Computed values

Crystal  Case  Method  Remark  Result
Rh(110) with one Rh atom 5.2 Å below the surface replaced by Br  -  rev-vdW-DF2  this method missed its lab check on pure metals  Br_Rh defect formation energy with chemical potentials fixed by gas-phase HBr minus ½ H₂ for Br and the elemental solid for Rh 3.00 eV
one magnesium atom substituting for nickel in the uppermost plane of the nickel-terminated (100) face of delta-Ni₂Si  axes b < a < c  RPBE on rescaled rev-vdW-DF2 geometries  the same calculation in rev-vdW-DF2 missed its lab check on pure metals; the clean slab may be magnetic; run without spin, though it may be magnetic  E_sub (Mg from Mg(s), Ni to FM Ni(s)) -0.24 eV
single Ti-for-Pt substitution 4.0 Å under the terminating Si plane of PtSi(011)  axes b < a < c  rev-vdW-DF2  this method missed its lab check on pure metals  substitution energy of Ti for Pt relative to bulk Ti and bulk Pt 0.25 eV
one ruthenium atom incorporated on the silicon sublattice in the outermost plane of the silicon-terminated (101̄2) face of TaSi₂  Ru relaxes off the site  r²SCAN+rVV10 on rescaled rev-vdW-DF2 geometries  the same calculation in rev-vdW-DF2 missed its lab check on pure metals  substitution energy of Ru for Si relative to bulk Ru and bulk Si 1.99 eV; energy change on moving the impurity to this site from an equivalent site 4.2 Å below the surface 0.22 eV
one Cl-for-Al substitution 4.0 Å deep in Al₃Ta(110) with Al termination  -  r²SCAN+rVV10 on rescaled rev-vdW-DF2 geometries  the same calculation in rev-vdW-DF2 missed its lab check on pure metals  Cl_Al defect formation energy with chemical potentials fixed by gas-phase HCl minus ½ H₂ for Cl and the elemental solid for Al 3.95 eV
substitutional P atom in the topmost atomic layer of the stepped Ru(101̄5) surface  -  RPBE on rescaled rev-vdW-DF2 geometries  the same calculation in rev-vdW-DF2 missed its lab check on pure metals  formation energy of substitutional P at the Ru site relative to PH₃(g) − 3/2 H₂(g) and Ru(s) -2.13 eV; energy change on moving the impurity to this site from an equivalent site 3.9 Å below the surface -2.80 eV
single P-for-Co substitution 3.8 Å under the terminating Si plane of CoSi₂(111)  -  RPBE on rescaled rev-vdW-DF2 geometries  the same calculation in rev-vdW-DF2 missed its lab check on pure metals; the thin clean slab is slightly more stable with its upper planes slid  P-for-Co substitutional energy with μ(P) = E(PH₃, gas) − (3/2)E(H₂, gas) and μ(Co) = E(FM bulk Co) per atom 1.64 eV
single Mg-for-W substitution 5.1 Å under the terminating Si plane of tetragonal WSi₂(112)  -  BEEF-vdW on rescaled rev-vdW-DF2 geometries  the same calculation in rev-vdW-DF2 missed its lab check on pure metals  substitution energy of Mg for W relative to bulk Mg and bulk W 2.34 eV